At the r2SCAN+rVV10 level, a surface O atom (bonded to 2 Ti, and to Si of the adsorbate; level with the adsorbate-free surface's top heavy atom; one of 2 alike) beside the adsorbed product of the step SiH3* → SiH2* + H* (earlier: SiH3(NiPr2) dissociates at its bond to NiPr2) on clean anatase TiO2(101) (adsorbate coverage of 0.86 per nm²) (remark: the product may have lower forms) shows a shortest bond length O-Ti of 1.98 Å, a longest bond length O-Ti of 2.14 Å and a bond length O-Si (to the adsorbate) of 1.64 Å.